Q: What does rev-vdW-DF2 give for the surface reaction CHCHCH(O)CHCCC(ads) + O(ads) → CCHCH(O)CHCCC(ads) + OH(ads) on Ru(10-11) (remark: not checked against measurements)?
A: The reaction energy E_rxn, non-interacting separate adsorbates is -0.14 eV.

Task: estimate the r²SCAN+rVV10 result for an Ru(0001) substrate with a pseudomorphic Cu coating (remark: this method missed its lab check on wetting).
Answer: per-atom energy of deposited monolayer 1 relative to the unstrained bulk metal (negative if the film wets the substrate) -0.20 eV, formation energy per atom of monolayer 2 relative to the unstrained bulk metal 0.05 eV, formation energy per atom of monolayer 3 relative to the unstrained bulk metal 0.08 eV, areal energy cost of depositing the first monolayer from the bulk metal (negative if favorable) -0.51 J/m^2, −E_ads per atom for the first monolayer, relative to free atoms (positive = bound) 4.34 eV and energy of the substrate-capped first monolayer relative to the uncapped overlayer, per film atom 0.89 eV